Simulation summary

At the DD-PBE0 on HSE06 geometries level, a nitrogen self-interstitial paired with a substitutional zirconium impurity at the aluminum site in aluminum nitride (AlN) (q = +1, S = 1/2, approximately C1 symmetry) shows a total spin population on the Al atoms of 0.07 electrons, a total spin population on the N atoms of 0.95 electrons and a total spin population on the Zr atoms of -0.01 electrons.
At the DD-PBE0 on HSE06 geometries level, a substitutional zirconium impurity at the aluminum site paired with a substitutional silicon impurity at the aluminum site in α-aluminum oxide (q = +1, S = 1/2, approximately C1 symmetry) (remark: this charge is never the stable one) shows a total spin population on the Al atoms of 0.04 electrons, a total spin population on the O atoms of 0.26 electrons, a total spin population on the Si atoms of 0.01 electrons and a total spin population on the Zr atoms of 0.69 electrons.